When a substitutional ruthenium impurity at the rhodium site in RhIrAl4 [P4/mmm] (sublattice concentration 1/4) is calculated with r²SCAN, the density of states within about 0.4 eV of the Fermi level is 0.296 states/eV per atom.
We ran HSEsol on a substitutional ruthenium impurity at the aluminum site (site 2 of 2) in D022 TiAl3 (sublattice concentration 1/27) and found that its density of states within about 0.4 eV of the Fermi level is 0.350 states/eV per atom.
We ran v2-sregTM on Ca2Ir3RhP4 [C222] and found that its density of states within about 0.4 eV of the Fermi level is 0.425 states/eV per atom.
We ran LDA on a substitutional gallium impurity at the boron site in Mo5B2P [Fmmm] (sublattice concentration 1/8) and found that its density of states within about 0.4 eV of the Fermi level is 0.672 states/eV per atom.
When a substitutional silicon impurity at the aluminum site (site 1 of 3) in orthorhombic MnAl6 (sublattice concentration 1/36) is calculated with LDA, the density of states within about 0.4 eV of the Fermi level is 0.317 states/eV per atom.
When In3GaSb4 [Pm-3m] is calculated with LAK, the density of states within about 0.4 eV of the Fermi level is 0.543 states/eV per atom.
When CaLa4Te5 [I4/mmm] is calculated with HSE06, the density of states within about 0.4 eV of the Fermi level is 0.455 states/eV per atom.
We ran BEEF-vdW on a substitutional ruthenium impurity at the cobalt site in W2RhCo [I4/mmm] (sublattice concentration 1/8) and found that its density of states within about 0.4 eV of the Fermi level is 0.641 states/eV per atom.
When a substitutional tungsten impurity at the vanadium site in NbVS5 [P2_1/m] (sublattice concentration 1/4) is calculated with rVV10, the density of states within about 0.4 eV of the Fermi level is 0.320 states/eV per atom, the spin polarisation near the Fermi level is 8.84 %, the net spin moment of the cell is 1.921 μB and the largest spin moment on one atom is 1.065 μB.
We ran AM05 on a substitutional phosphorus impurity at the arsenic site in Sc2CoAs [Amm2] (sublattice concentration 1/6) and found that its density of states within about 0.4 eV of the Fermi level is 0.766 states/eV per atom.
When a neutral missing oxygen atom (next to 2 Ta) in K3ScTa2O9 [P-3m1] (periodic cell with 30 atoms) is calculated with r²SCAN, the density of states within about 0.4 eV of the Fermi level is 0.348 states/eV per atom.
When BaBiO3 [P-1] is calculated with TM, the density of states within about 0.4 eV of the Fermi level is 0.056 states/eV per atom.
We ran PBEsol on a substitutional aluminum impurity at the boron site in YFeCo3B [P6/mmm] (sublattice concentration 1/6) and found that its density of states within about 0.4 eV of the Fermi level is 0.944 states/eV per atom, its spin polarisation near the Fermi level is -29.12 %, its net spin moment of the cell is 25.66 μB and its largest spin moment on one atom is 2.571 μB.
When a substitutional gallium impurity at the aluminum site in MnAl [P4/mmm] (Ga doping level: 25%) is calculated with PBEsol, the density of states within about 0.4 eV of the Fermi level is 0.575 states/eV per atom, the spin polarisation near the Fermi level is -37.37 %, the net spin moment of the cell is 9.16 μB and the largest spin moment on one atom is 2.333 μB.
When a neutral missing indium atom in LaPd3In2 [P6_3/mmc] (periodic cell with 36 atoms) is calculated with r²SCAN, the density of states within about 0.4 eV of the Fermi level is 0.522 states/eV per atom.
We ran r²SCAN on a substitutional silver impurity at the magnesium site (site 2 of 3) in Mg5RhCu4 [P4/mmm] (sublattice concentration 1/20) and found that its density of states within about 0.4 eV of the Fermi level is 0.291 states/eV per atom.
We ran r²SCAN on a substitutional copper impurity at the nickel site in Co4NiSi5 [P4/m] (sublattice concentration 1/4) (remark: doubtful: the cells may differ in a second way, such as a distortion that only some of them made, so their differences needn't come from the stated change) and found that its density of states within about 0.4 eV of the Fermi level is 0.428 states/eV per atom, its spin polarisation near the Fermi level is -15.53 %, its net spin moment of the cell is 6.374 μB and its largest spin moment on one atom is 0.470 μB.
We ran GFN1-xTB (tight binding) on a neutral Si vacancy (site 8 of 10) in GeSi13C2 [Cm] (32-atom cell) and found that its density of states within about 0.4 eV of the Fermi level is 0.307 states/eV per atom.
We ran r²SCAN on a substitutional germanium impurity at the antimony site (site 3 of 3) in InGa4As2Sb3 [R3m] (sublattice concentration 1/9) and found that its density of states within about 0.4 eV of the Fermi level is 0.144 states/eV per atom.
When a neutral missing aluminum atom in Ag5Al [P4/mmm] (periodic cell with 24 atoms) is calculated with r²SCAN (remark: doubtful), the density of states within about 0.4 eV of the Fermi level is 0.301 states/eV per atom.
When a neutral calcium antisite on the copper site (5-fold site) in CaCu2P2 [P4/nmm] (periodic cell with 30 atoms) is calculated with r²SCAN, the density of states within about 0.4 eV of the Fermi level is 0.239 states/eV per atom.
When Hf2S [P63/mmc] is calculated with LDA, the density of states within about 0.4 eV of the Fermi level is 0.480 states/eV per atom.
We ran WC on a substitutional palladium impurity at the gold site (site 2 of 4) in Au9AgIn2 [P4/mmm] (sublattice concentration 1/18) and found that its density of states within about 0.4 eV of the Fermi level is 0.309 states/eV per atom.
We ran r²SCAN on CrRh [P4/mmm] and found that its density of states within about 0.4 eV of the Fermi level is 0.971 states/eV per atom.
We ran r²SCAN on ScPt3Al2 [P6_3/mmc] and found that its density of states within about 0.4 eV of the Fermi level is 0.265 states/eV per atom.
When a neutral missing titanium atom in TiNbC2 [P4/mmm] (periodic cell with 32 atoms) is calculated with PBEsol, the density of states within about 0.4 eV of the Fermi level is 0.287 states/eV per atom.
When Cu substituting for Ni (next to 2 Si and 6 V) in V2CoNi2Si4 [P3m1] (1 in 8) is calculated with PBEsol, the density of states within about 0.4 eV of the Fermi level is 0.671 states/eV per atom, the spin polarisation near the Fermi level is -3.18 %, the net spin moment of the cell is 1.309 μB and the largest spin moment on one atom is 0.638 μB.
We ran v2-sregTM on CaLa2Te3 [P-3m1] and found that its density of states within about 0.4 eV of the Fermi level is 0.477 states/eV per atom.
When a neutral missing aluminum atom in Mg3PdGa2Al3 [P31m] (periodic cell with 27 atoms) is calculated with r²SCAN, the density of states within about 0.4 eV of the Fermi level is 0.354 states/eV per atom.
We ran LDA on Ca2Pt3CuGa4 [P-4m2] and found that its density of states within about 0.4 eV of the Fermi level is 0.468 states/eV per atom.
When a neutral native carbon interstitial in Ti5NbCN5 [P3m1] (periodic cell with 48 atoms) is calculated with r²SCAN, the density of states within about 0.4 eV of the Fermi level is 0.371 states/eV per atom.
We ran HSE06 on NbVMo6 [P4/mmm] and found that its density of states within about 0.4 eV of the Fermi level is 0.414 states/eV per atom.